GaAs, P_Ga, charge +1, spin 1/2, about C3v symmetry, nucleus: As with 4 Ga at 2.45 Å, 7.99 Å from the atom with the most spin, mean of 6 alike
functional: DD-PBE0 on HSE06 geometries
remark: rough, as it's sensitive to the k-mesh
eQV_zz/h at the ⁷⁵As nucleus: 6.18 MHz